CuB2O4 in I41/amd
functional: r²SCAN+U
ΔH_f: -2.0 eV per atom